First-principles data

formula & symmetry & system & theory & density of states N(E) averaged over approximately E_F ± 0.4 eV [states/eV per atom] \\
\hline
MgIr2In & Fm-3m & Ca at the Mg position (Ca_Mg), 1 in 8 & PBEsol & 0.395 \\
VRu2Zn & P4/mmm & Hf at the vanadium position (Hf_V), 12.5% Hf & HSE06 & 0.529 \\